r2SCAN+rVV10 predicts that Ti at the coincidence interface of Cu(111) with two sheets of 2H-MoS2 (one solute atom per 1.04 nm², matched at 19:12 surface cells, rotated by 6.6°, MoS2 strained by -0.2% and -0.2%) (remark: not checked against measurements; an idealized interface, with no sites tried inside the MoS2; includes a transfer of charge that parted faces wouldn't have) has a solute free-surface segregation energy, MoS₂ fracture surface vs bulk Cu substitutional site (negative if favourable) of 2.40 eV.